KPrF₄ (space group Pnma) was studied in r²SCAN shifted to the HSE06 gap, where its refractive index at 589 nm (along a) equals 1.52, its refractive index at 589 nm (along b) equals 1.53 and its refractive index at 589 nm (along c) equals 1.53.
Ba₃Mo₂O₉ (space group R3̄c) was studied in r²SCAN + spin-orbit coupling, where its valence spin splitting equals 0.00 meV, its valence spin splitting coefficient α equals 0.00 eV Å, its conduction spin splitting equals 0.00 meV and its conduction spin splitting coefficient α equals 0.00 eV Å.
Within r2SCAN, Ti₂RhAu (space group P4/mmm) is found to have a unscreened plasma energy of free electrons of 4.83 eV, a least unscreened plasma energy over polarisations of 4.45 eV, a lowest plasmon of 12.55 eV, a plasmonic quality −ε1/ε2 at 633 nm of 0.20, a sunlight absorbed by an opaque piece of 38 % and a daylight through a 10 nm film of 25 %.
Ag₃Au₂In₂ (space group C2/m) was studied in r2SCAN, where its states at the Fermi level equals 0.27 per eV per atom.
CsYMnCl6 (space group P312) was studied in r²SCAN+U+rVV10, where its Curie Weiss temperature equals -0.48 K.
Within r²SCAN shifted to the HSE06 gap, CaBi₂O₅ (space group Pbca) is found to have a refractive index at 589 nm (along a) of 2.43, a refractive index at 589 nm (along b) of 2.49 and a refractive index at 589 nm (along c) of 2.30.
RhIr₂Sn₄ (space group R3̄m) was studied in r2SCAN (remark: metallic, and in good metals electrons carry most of the heat), where its bulk over shear modulus equals 2.77, its longitudinal sound speed equals 4.35 km/s, its transverse sound speed equals 2.15 km/s, its mean sound speed equals 2.41 km/s, its Debye temperature equals 263 K and its minimum lattice thermal conductivity equals 0.65 W/(m K).
MgPd₈Al₂ (space group Immm) was studied in r2SCAN, where its unscreened plasma energy of free electrons equals 4.10 eV, its least unscreened plasma energy over polarisations equals 3.70 eV, its plasmonic quality −ε1/ε2 at 633 nm equals 0.29, its sunlight absorbed by an opaque piece equals 36 %, its daylight through a 10 nm film equals 24 % and its width of hyperbolic range equals 0.00 eV.